cubic CoS in F-43m | r2SCAN | mass density: 4.26 g cm⁻³ | atomization energy per atom: 4.35 eV atom⁻¹; vs experiment: CoS (P63/mmc): density = 5.45 g/cm³ (sulfur-rich CoS1+x, x = 0.04-0.13), cohesive energy = 4.1 eV per atom